Simulation summary

At the rev-vdW-DF2 level, the reaction Al(dmap)Cl2* → AlCl2* + dmap* on Al/Ni-terminated NiAl(110) (dmap: 1-dimethylamino-2-propoxide) (remark: DFT didn't follow the whole path) shows a length of the breaking Al-N bond in the transition state of 3.23 Å, a magnitude of the TS imaginary frequency with the slab atoms held fixed of 76 1/cm, a Bader charge on the adsorbate in the transition state (net) of -0.58 e and a zero-point energy contribution to the forward activation barrier of -0.05 eV.

According to rev-vdW-DF2, the reaction AlH2(N(CH3)3)* → AlH2* + N(CH3)3* on Al/Rh-terminated RhAl(110) has a length of the breaking Al-N bond in the transition state of 3.70 Å, a magnitude of the TS imaginary frequency with the slab atoms held fixed of 45 1/cm, a Bader charge on the adsorbate in the transition state (net) of 0.83 e and a zero-point energy contribution to the forward activation barrier of -0.08 eV.

At the rev-vdW-DF2 level, the reaction Al(N(CH3)2)* → Al* + N(CH3)2* on Al-terminated RuAl(100) shows a length of the breaking Al-N bond in the transition state of 3.46 Å, a magnitude of the TS imaginary frequency with the slab atoms held fixed of 80 1/cm, a Bader charge on the adsorbate in the transition state (net) of -0.91 e and a zero-point energy contribution to the forward activation barrier of -0.06 eV.

According to rev-vdW-DF2, the reaction AlH2(N(CH3)3)* → AlH2* + N(CH3)3* on Al/Co-terminated CoAl(110) has a length of the breaking Al-N bond in the transition state of 3.73 Å, a magnitude of the TS imaginary frequency with the slab atoms held fixed of 54 1/cm, a Bader charge on the adsorbate in the transition state (net) of 0.61 e and a zero-point energy contribution to the forward activation barrier of -0.05 eV.

According to rev-vdW-DF2, the dissociation of Al(N(CH3)2)3Cl* into Al(N(CH3)2)2Cl* and N(CH3)2* on Al/Ir-terminated IrAl(110) (remark: DFT didn't follow the whole path) has a length of the breaking Al-N bond in the transition state of 2.00 Å, a magnitude of the TS imaginary frequency with the slab atoms held fixed of 43 1/cm, a Bader charge on the adsorbate in the transition state (net) of -0.90 e and a zero-point energy contribution to the forward activation barrier of -0.05 eV.